Computed values

Formula; Space group; Case; Method; Mean outward shift of the defect site's first shell of neighbours [Å]; Largest shift of a host atom [Å]
Ga4SeS3; Imm2; neutral S-on-Se antisite, 32-atom cell; PBE+D3(BJ); -0.031; 0.032
BSeTiW; P6̄m2, #187; V_{W}⁰, 32-atom host supercell; DFT-PBEsol; -0.050; 0.131
As₂GaIn₂Sb; Cm, #8; V_{Ga}⁰, 30-atom host supercell; DFT-PBE; -0.349; 0.408
K₅Te₃; I4/m, #87; V_{K}⁰ (6-fold site), 32-atom host supercell; DFT-PBE; -0.124; 0.648